oxygen interstitial close to the amorphous SiO2/amorphous InGaZnO4 interface, 0.4 Å into the amorphous InGaZnO4 from interface 2, bonded to 1 O + 1 Si at charge +1, bonded to 1 Si + 1 Zn at charge -2 | HSE (remark: one site in one model) | net spin polarization N↑ − N↓ in charge state +1 1 μ_B | length of the shortest bond formed by the O atom, with O, in the +1 charge state 1.311 Å | IAO-based partial atomic charge on O at total charge +1 -0.24 e | maximum on-site spin moment from Hirshfeld partitioning, on O, charge state +1 0.55 μ_B
interstitial H near the interface of SiO2 on the polar faces of 4H-SiC, 1.6 Å into the amorphous SiO2 from interface 1, the Si face, (0001), of 4H-SiC against SiO2, bonded to 1 O at charge +1, bonded to 1 Si at charge -1 | HSE (remark: one site in one model; the H stays a proton, with its electrons on the stack's own atoms) | net spin polarization N↑ − N↓ in charge state 0 1 μ_B | nearest-neighbour distance of the H atom (H–O), q = 0 0.988 Å | IAO-based partial atomic charge on H at total charge 0 0.41 e | maximum on-site spin moment from Hirshfeld partitioning, on Si, charge state 0 0.19 μ_B